DFT results

Crystal & Symmetry & Case & Method & Remark & Result \\
\hline
TaCo2 & Fd-3m & -4.5% uniaxial strain along [111] & DFT-PBEsol & - & computed band gap 0.00 eV \\
monoclinic Ge$_{2}$SnSe$_{2}$Te$_{2}$ & C2/m & - & r2SCAN+rVV10 & - & density of states within about 0.2 eV of the Fermi level 0.340 states/eV per atom \\
rhombohedral lead mercury zinc selenide Pb$_{2}$HgZn$_{2}$Se$_{5}$ & R3m & - & SevenNet-l3i5 (machine-learned potential) & without LO-TO splitting & highest zone-center phonon frequency 185 cm-1 \\
tetragonal BaYSe$_{2}$H & P4/mmm & - & DFT (r2SCAN) & - & elastic constant C13 14.56 GPa; elastic constant C33 91.87 GPa; elastic constant C44 19.48 GPa; Poisson's ratio (Hill average) 0.249; longitudinal speed of sound in a polycrystal 4.388 km/s; transverse speed of sound in a polycrystal 2.538 km/s \\